Calculated properties

* monoclinic HfO<sub>2</sub> (space group P2<sub>1</sub>/c), (H<sub>i</sub>–H<sub>i</sub>) defect complex, N↑ − N↓ equivalent to 1 μB at q = +1 and 0 μB at q = 0, higher-lying local minimum at q = +1: HSE06 (remark: one charge is never the lowest (negative U); from an extrapolated curve; such values missed their lab check) relaxation energy (charge +1, from the geometry of charge 0) 2.10 eV